Crystal  Symmetry  System  Theory  Remark  Result
amorphous In-Ga-Zn oxide (In:Ga:Zn = 1:2:1)  -  O atom (bonded to 3 Ga; 3.09 Å from the defect) at interstitial H (charge -1; as a hydroxyl; nearest metals Zn at 2.4 Å, Ga at 2.5 Å, Zn at 2.6 Å, Ga at 2.7 Å and Zn at 2.7 Å)  DFT-r2SCAN  such values missed their lab check; a learned potential made the glass; it may ionize in a larger cell; metals trap two of the electrons, and in HSE06 such forms are almost never as stable as charge +1  quadrupole coupling C_Q of ¹⁷O 5.29 MHz; field-gradient asymmetry η 0.39
ordered Hf0.5Zr0.5O2  Pc, No. 7  pair made of the H interstitial and the H interstitial, polar orthorhombic phase, Hf and Zr in alternate (001) planes, charge 0, C1 symmetry, local vibrational mode: the 2nd highest of 4, a rattling of H2 mixed with its rotation, which is far from harmonic  DFT-r2SCAN  -  share of the mode's kinetic energy (on the other of the defect's two H) 0.83; share of the mode's kinetic energy (on one of the defect's two H) 0.14